Simulation summary

crystal, space group, method, remark, E_form [eV atom⁻¹]
Ti2ZrN3, I4/mmm, PBEsol, -, -1.9
Ti2Nb4C3, P-3m1, LDA, -, -0.6
CdGe2SiP4, Fmm2, PBEsol+D3, doubtful: it includes the strain energy of another functional's geometry, -0.1
CdZnTe2, R3m, TM, -, -0.3